First-principles data

RuPS (space group P21/c) by HSE06, on the structure from r2SCAN+rVV10, of the electrons alone, at long wavelengths -> Δn (HSE06) 0.236, HSE06 refractive index 3.563
CaSnTe2 (space group C2/c, monoclinic) by HSE06, on the structure from r2SCAN+rVV10, of the electrons alone, at long wavelengths -> Δn (HSE06) 0.124, HSE06 refractive index 3.537
cristobalite-like GeSe2 (space group I-42d, tetragonal) by HSE06, on the structure from r2SCAN+rVV10, of the electrons alone, at long wavelengths -> Δn (HSE06) 0.070, HSE06 refractive index 2.557 [lab value: GeSe2 (phase not stated): refractive index 2.65 (at 589 nm, least principal value)]
K2V4O10(SeO3) (space group P1) by HSE06, on the structure from r2SCAN, of the electrons alone, at long wavelengths -> Δn (HSE06) 0.422, HSE06 refractive index 1.830
GaN (space group P63cm) by HSE06, on the structure from r2SCAN, of the electrons alone, at long wavelengths -> Δn (HSE06) 0.167, HSE06 refractive index 2.016 [lab value: GaN (P63mc): refractive index 2.5 (298 K)]
CaNb2O6 (space group C2/m) by HSE06, on the structure from r2SCAN, of the electrons alone, at long wavelengths -> Δn (HSE06) 0.186, HSE06 refractive index 1.936 [lab value: CaNb2O6 (fersmite, Pbcn): refractive index 2.07 (at 589 nm, least principal value, natural mineral, about 6 wt% rare-earth oxides and 2 wt% TiO2)]
La2YWO3N3 (space group P21, monoclinic) by HSE06, on the structure from r2SCAN, of the electrons alone, at long wavelengths -> Δn (HSE06) 0.166, HSE06 refractive index 2.401